According to DFT-HSE06, calcite LuBO3 (space group R-3c) has a calculated electronic band gap of 7.00 eV.
At the DFT-r2SCAN level, HfPdP (space group P-62m) shows an elastic modulus c11 of 263 GPa, an elastic modulus c12 of 137 GPa, an elastic modulus c13 of 128 GPa, an elastic modulus c33 of 252 GPa and an elastic modulus c44 of 85.1 GPa.
According to DFT-r2SCAN, RbBa2AcF8 (space group I-4m2) has an electric field gradient Vzz at F of 1.20 ×10²¹ V/m² and a (Vxx − Vyy)/Vzz at the F site of 0.74.
According to DFT-r2SCAN, Sc2FePdC (space group P4/mmm) has a rigidity modulus of 64.5 GPa, an E of 166 GPa, a Poisson's ratio ν of 0.28, a crystal density of 5.78 g/cm^3, a bulk modulus B of 126 GPa and an AU of 1.0.
According to r²SCAN+U, CaFeSiO4·H2O (space group Cc) has a number of electrons in occupied 2p states per O atom of 5.2 and a centre of gravity of the occupied O 2p states with respect to the top of the valence band of -4.26 eV.
At the r²SCAN+rVV10 level, Y4GeAsTe2 (space group P2/m) shows a real part of the dielectric function at 633 nm of 7.7 and an optical dielectric constant (imaginary part, 633 nm) of 9.0.
At the r²SCAN+rVV10 level, C5H6FN3O3 (space group P21/m) shows an elastic modulus c11 of 62.1 GPa, an elastic modulus c12 of 1.4 GPa, an elastic modulus c13 of 24.2 GPa, an elastic modulus c22 of 25.4 GPa, an elastic modulus c23 of 2.4 GPa and an elastic modulus c33 of 61.3 GPa.
According to r²SCAN+U, Li2MnSiO4 (space group Pmn21) has a rigidity modulus of 46.7 GPa, an E of 120 GPa, a Poisson's ratio ν of 0.29, a crystal density of 3.19 g/cm^3, a bulk modulus B of 91.3 GPa and an AU of 0.24.
According to DFT-r2SCAN, Ca4Ni (space group Pm-3m) has a reflectance trough wavelength of 400 nm and a minimum reflectance of the dip of 54 %.
At the DFT-r2SCAN level, Mg7Si8O22(O2) (space group C2/m) shows a rigidity modulus of 49.0 GPa, an E of 125 GPa, a Poisson's ratio ν of 0.28, a crystal density of 2.86 g/cm^3, a bulk modulus B of 89.2 GPa and an AU of 1.5.
According to DFT-r2SCAN, Mn2Co3Zn3 (space group Pmmm) has a R at λ = 450 nm of 53 %, a R at λ = 550 nm of 57 %, a R at λ = 633 nm of 60 % and a R at λ = 650 nm of 61 %.
At the r²SCAN+U level, ordered Ba0.5Sr0.5CuO2 (space group P4/mmm) shows a largest sphere-integrated spin magnetic moment of 0.53 μ_B.